Calculated properties

DFT (PBEsol) run on NbCo8 in I4/mmm, #139, using the MnCo8 cell parameters finished: density of states within about 0.2 eV of the Fermi level = 1.090 states/eV per atom, spin polarisation near the Fermi level = -61.30 %, largest spin moment on one atom = 1.405 μB
DFT (PBEsol) run on Zr3Ti3Sn2Si in P-62m, #189 finished: density of states within about 0.2 eV of the Fermi level = 0.539 states/eV per atom, shear modulus (Hill average) = 69.79 GPa, Young's modulus (Hill average) = 176.6 GPa, elastic constant C11 = 218.4 GPa, elastic constant C12 = 74.76 GPa, elastic constant C13 = 95.79 GPa
DFT-LDA run on Sc4NiPd2Zn in R-3m, #166 finished: density of states within about 0.2 eV of the Fermi level = 0.776 states/eV per atom
r2SCAN-L run on MoPd2 in Immm, #71 finished: density of states within about 0.2 eV of the Fermi level = 0.707 states/eV per atom, mean Fermi velocity = 4.499 10⁵ m/s
r2SCAN meta-GGA run on Sr3Mg4La in P4/mmm, #123, using the Ba3Mg4La cell parameters finished: density of states within about 0.2 eV of the Fermi level = 1.053 states/eV per atom
DFT (PBEsol) run on MnCo2Ga3 in P4/mmm, at 4 GPa finished: density of states within about 0.2 eV of the Fermi level = 0.429 states/eV per atom, spin polarisation near the Fermi level = -6.16 %, largest spin moment on one atom = 2.250 μB, magnetocrystalline anisotropy (positive for an easy axis) = 0.076 meV/atom, magnetocrystalline anisotropy per volume (positive for an easy axis) = 1.042 MJ/m³, orbital moment of the most magnetic element = 0.027 μB
DFT-LDA run on Re4Fe2CoNi3 in P4mm, #99 finished: density of states within about 0.2 eV of the Fermi level = 1.139 states/eV per atom, spin polarisation near the Fermi level = -3.17 %, largest spin moment on one atom = 1.824 μB
v2-sregTM run on Pt2CuAl in P2/m, #10, +2% strain along [001], no Poisson relaxation finished: density of states within about 0.2 eV of the Fermi level = 0.481 states/eV per atom, mean Fermi velocity = 5.113 10⁵ m/s
SCAN run on Ti2Ge in I4/mcm finished: density of states within about 0.2 eV of the Fermi level = 0.473 states/eV per atom
LDA (VWN) run on MgHfPtZn in P42/mmc, +2.4% biaxial strain in the (001) plane finished: density of states within about 0.2 eV of the Fermi level = 0.454 states/eV per atom
r2SCAN meta-GGA run on YCr2Si2 in I4/mmm, #139, +1% biaxial strain parallel to (001) finished: density of states within about 0.2 eV of the Fermi level = 0.413 states/eV per atom, largest spin moment on one atom = 2.617 μB
r2SCAN meta-GGA run on Mo3Al2 in P4/mbm finished: density of states within about 0.2 eV of the Fermi level = 0.745 states/eV per atom